Calculated properties

formula; symmetry; system; theory; remark; density of states within about 0.4 eV of the Fermi level [states/eV per atom]
Mo3B4; Immm; -; DFT-r2SCAN; -; 0.397
MgRh2NiN; P4/mmm; point defect V_Mg×, 30-atom cell; DFT-PBEsol; -; 0.764
V2Al3; C2/m; point defect Ge_Al (14-fold site), 5.56% Ge; DFT (LDA); doubtful: the average over energy may be far from the value at the Fermi level itself, and can even change the other way; 0.502
La2Rh3Ge; R-3m; point defect B_i×, 24-atom cell; DFT-PBEsol; -; 0.546